Crystal  Case  Theory  Remark  Total energy relative to the ferroelectric orthorhombic phase (Pca21) [meV per formula unit]
barium and niobium co-doped HfO2, monoclinic P21/c polymorph, 3.12% and 6.25% of cation sites respectively  stress-free, one quasi-random Hf29Nb2BaO64 cell  DFT (PBEsol)  not checked against measurements  -50.9
Ca/W-codoped Hf0.5Zr0.5O2 in the antipolar Pbca phase, 3.12 cation% Ca and 3.12 cation% W  stress-free, one quasi-random Hf15Zr15CaWO64 cell  DFT (r2SCAN)  not checked against measurements  -12.7
magnesium and tantalum co-doped ZrO2, monoclinic P21/c polymorph, 3.12% and 6.25% of cation sites respectively  stress-free, one quasi-random Zr29Ta2MgO64 cell  HSE06 on r2SCAN+rVV10 geometries  not checked against measurements  -60.8
germanium-doped tetragonal-phase Hf0.75Zr0.25O2 (P42/nmc), doping level 6.25% of cation sites  stress-free, one quasi-random Hf23Zr7Ge2O64 cell  DFT-LDA  the same calculation in r2SCAN+rVV10 missed its lab check  4.6
non-polar orthorhombic (Pbcn) HfO2 with Y on 12.5% of the cation sites, Ti on 6.25% of the cation sites and compensating vacancies on 3.12% of the O sites  stress-free, one quasi-random Hf26Y4Ti2O62 cell  DFT (PBEsol)  not checked against measurements; the polar phase is strongly distorted  105.0
centrosymmetric tetragonal P42/nmc ZrO2 with S on 1.56% of the anion positions  stress-free, Zr32O63S cell  DFT-LDA  the same calculation in r2SCAN+rVV10 missed its lab check  33.0
silicon- and titanium-codoped HfO2, space group Pbcn (No. 60), cation-site fractions 6.25% Si and 6.25% Ti  stress-free, one quasi-random Hf28Si2Ti2O64 cell  DFT (r2SCAN)  not checked against measurements; the polar phase is strongly distorted  -7.4
tetragonal (P42/nmc) Hf0.5Zr0.5O2 with Al on 3.12% of the cation sites and P on 3.12% of the cation sites  stress-free, one quasi-random Hf15Zr15AlPO64 cell  DFT (PBEsol)  the same calculation in r2SCAN+rVV10 missed its lab check; the tetragonal cell is distorted, and is tetragonal only on average  -25.2
monoclinic ZrO2, space group P21/c, doped with europium (12.5% of cation sites) and containing 3.12% compensating oxygen vacancies  stress-free, one quasi-random Zr28Eu4O62 cell  DFT-LDA  not checked against measurements; a more distorted form of the stress-free polar phase is lower  -25.2
non-polar orthorhombic (Pbcn) HfO2 with Sc on 6.25% of the cation sites and W on 3.12% of the cation sites  stress-free, one quasi-random Hf29Sc2WO64 cell  DFT (r2SCAN)  not checked against measurements  8.7
t-phase HfO2 (space group P42/nmc) with 6.25 cation% Y and 3.12 cation% W  stress-free, one quasi-random Hf29Y2WO64 cell  DFT (PBEsol)  the same calculation in r2SCAN+rVV10 missed its lab check; the tetragonal cell has distorted in this method  36.5
P42/nmc ZrO2 with 12.5% of the cations replaced by Al and compensating V_O on 3.12% of O sites, in a layered dopant ordering that fills neighbouring cation planes one after another perpendicular to the polar phase's a axis  stress-free, Zr28Al4O62 cell  HSE06 on r2SCAN+rVV10 geometries  the same calculation in r2SCAN+rVV10 missed its lab check; the polar phase is strongly distorted  -7.7